DFT results

Al$_{2}$Ir$_{2}$CoFeHf$_{2}$ [P$\bar{4}$m2, tetragonal] | r2SCAN with spin–orbit coupling | magnetocrystalline anisotropy constant: 0.81 MJ/m³ | MCA energy: 0.59 meV per magnetic atom
EuPO4 [P21/c] | r2SCAN meta-GGA | mean Bader atomic volume of europium: 14.6 Å^3 | mean Bader atomic volume of phosphorus: 2.7 Å^3 | mean Bader atomic volume of oxygen: 13.5 Å^3
Mg6AlBi [Amm2] | r2SCAN meta-GGA | interband imaginary permittivity ε″ at 3 eV: 6.4 | interband imaginary permittivity ε″ at 5 eV: 1.4
intermetallic Fe$_{2}$Al [I4$_{1}$/amd, tetragonal] | r2SCAN meta-GGA | spontaneous magnetization: 1.55 T | spin polarisation at the Fermi level: -26 %
barium neptunium fluoride Ba$_{2}$NpF$_{8}$ [C2/m, monoclinic] | r2SCAN meta-GGA | effective DOS N$_{v}$ (T = 300 K): 1.9e+21 cm⁻³ | splitting between the top valence band and the next same-spin band: 0.10 eV | ΔE to VB top of opposite spin: 2.16 eV
sodium chromium sulfide NaCr$_{3}$S$_{5}$ [C2/m, monoclinic] | r2SCAN meta-GGA | nearest-neighbour Cr–S distance: 2.34 Å | nearest-neighbour Na–S distance: 2.94 Å
intermetallic Ba$_{6}$SrMg$_{5}$ [Immm, orthorhombic] | r2SCAN meta-GGA | spectral position of the reflectivity minimum: 480 nm | reflectance R(λ$_{dip}$): 44 %
Sr2CrSbO6 [Fm-3m] | r2SCAN+U | 3d-projected electron count per Cr site in the occupied bands: 4.1 | centre of gravity of the occupied Cr 3d states with respect to the top of the valence band: -2.47 eV | 5s-projected electron count per Sb site in the occupied bands: 0.6 | centre of gravity of the occupied Sb 5s states with respect to the top of the valence band: -8.88 eV | 5p-projected electron count per Sb site in the occupied bands: 1.0 | centre of gravity of the occupied Sb 5p states with respect to the top of the valence band: -5.71 eV